Q: What does r2SCAN meta-GGA give for La2C2N4BrCl in P-1 (2 + 2 superlattice)?
A: The mean distance from Br to its 16 nearest neighbours is 3.324 Å.